Calculated properties

Bi$_{2}$OS$_{2}$, two-dimensional crystal | PBEsol | conduction band minimum below the vacuum level 4.2 eV
tetragonal In$_{5}$As$_{4}$Sb(100) surface (space group #119), t$_{film}$ = 6.6 Å | PBEsol | conduction band minimum below the vacuum level 4.5 eV
monoclinic CrPSe$_{4}$ (space group #12), two-dimensional crystal, 1-layer | rev-vdW-DF2 | conduction band minimum below the vacuum level 5.3 eV
GaP(110) surface, t$_{film}$ = 5.8 Å | PBEsol | conduction band minimum below the vacuum level 5.1 eV; vs measured: electron affinity = 3.45 eV (single crystal, (110) face, cleaved surface, approximate preliminary value, photoemission)